Calculated properties

amorphous SiO2 with 4.1 F per nm², C atom (bonded to H and 2 C; one of 3 alike) of intact adsorbed pyridine, coverage 0.69 per nm²
functional: r2SCAN ΔSCF on r2SCAN+rVV10 geometries
remark: its lab check passed, but had no case like this; one small patch, and a learned potential made the glass; the surface is metastable, as it has a lower form
BE(C 1s) relative to E_vac of the surface prior to adsorption (single-line experimental calibration): 291.64 eV